Calculations on CaNi₄P₃ [P4/mmm] with r²SCAN (remark: metallic, and in good metals electrons carry most of the heat) yield a Pugh's ductility index (B/G) of 1.94, a longitudinal wave velocity of 6.50 km/s, a vt of 3.59 km/s, an average elastic wave velocity vm of 4.01 km/s, a Debye temp. of 505 K and a glass limit of κ_lat of 1.4 W/m·K.